formula & space group & system & theory & remark & CBM effective mass [m₀] & expt. \\
\hline
Ca4MgCdP2As2 & Cm & - & PBEsol & - & 0.36 & - \\
CH4N2Te & #18 & pressurized to 0.5 GPa & rVV10 & doubtful & 1.25 & - \\
ordered BeGeP1.5As0.5 & #5 & - & r2SCAN & - & 0.35 & - \\
SnSeO & #144 & - & HSE06 & - & 0.29 & - \\
diyttrium trisulfide & #70 & +2% isotropic strain within the (001) plane & PBEsol & - & 0.46 & - \\
ordered Cd0.75Hg0.25S & #38 & -1.5% isotropic strain within the (010) plane & PBEsol & - & 0.10 & - \\
paraelectric lithium metaniobate & - & - & vdW-DF & doubtful & 0.58 & - \\
Ga2AlB2N5 & #44 & shear strain of +1.8% between the [010] and [001] directions & LDA & doubtful & 0.45 & - \\
CsLiZnTe2 & #119 & - & WC & - & 0.18 & - \\
alpha-quartz silicon(IV) oxide & #154 & shear strain of +3% between the [0001] and [11-20] directions & PBEsol & doubtful: the differences between the cells may be largely numerical noise or rounding & 0.50 & SiO2 (amorphous): electron mass = 0.5 m_e (film, tunnelling effective mass, thermally grown thin oxide, Fowler-Nordheim tunnelling) \\
Li3AuCl4 & #160 & - & r2SCAN & - & 0.75 & - \\
silver tetracyanoborate & #215 & pressurized to 3 GPa & TASK & doubtful: the differences between the cells may be largely numerical noise or rounding & 2.56 & - \\
C4H12Br6O4Ta2 & #2 & pressurized to 1 GPa & HSE06+D3(BJ) & doubtful & 5.92 & - \\
C8H6N2O2S4 & P-1 & at 6 GPa & HSE06+D3 & - & 0.51 & - \\
BeZn2SeTe2 & #156 & - & PBEsol+U & - & 0.13 & - \\
C12H12N2Te2 & #2 & uniaxial strain ε = +1.2% along [001] & HSE06+D3(BJ) & - & 1.13 & - \\